Computed values

N_O in low-density a-InGaZnO$_{4}$ (5.24 g/cm³), O site originally coordinated by two Zn at 2.02 and 2.04 Å and two In at 2.22 and 2.23 Å | HSE06 hybrid DFT (remark: a learned potential made the glass; not checked against measurements, and a related check on crystals missed; a single hole may be bound too weakly; one site in one model; includes a lasting rearrangement of the glass) | (0/+) charge transition level below the CBM: 0.90 eV | (0/+) charge transition level above the VBM: 1.77 eV